compound & space group & case & method & remark & substitutional energy [eV] \\
\hline
4H-stannic sulfide & - & Pb replacing Sn, 1 in 8 & PET-OMat-S (machine-learned potential) & doubtful: it includes the strain energy of another functional's geometry & 1.31 \\
In2Al5P3As4 & R3m & Sb substituting for As (site 3 of 4), 1 in 12 & PET-OMat-S (machine-learned potential) & - & 0.72 \\
Y-Ti-Co compound YTi$_{2}$Co$_{2}$ & I4/mmm & Fe replacing Co, 1 in 10 & HSE & - & 1.31 \\
chromium vanadium tungsten nitride CrV$_{2}$WN$_{4}$ & P$\bar{6}$m2 & O replacing N (next to 3 V and 3 W), 1 in 16 & r2SCAN+rVV10 & - & -0.18 \\
lithium metatantalate (LiTaO$_{3}$) & Cmcm & Mo replacing Ta, 1 in 6 & r2SCAN+rVV10 & doubtful: it includes the strain energy of another functional's geometry & 3.29 \\
Mg-Pd-Zn compound Mg$_{6}$Pd$_{2}$Zn & P$\bar{3}$m1 & Cd replacing Mg (next to 3 Mg, 3 Pd and 1 Zn), 1 in 24 & GGA-PBEsol & - & 0.00 \\
Th-Ni-Al compound ThNiAl & P31m & Ge replacing Al, 1 in 9 & r²SCAN & - & -0.20 \\
TiAl3-type Pd$_{3}$In & - & Ca replacing Pd (site 2 of 2), 1 in 24 & DFT-LDA & doubtful: it includes the strain energy of another functional's geometry & -0.36 \\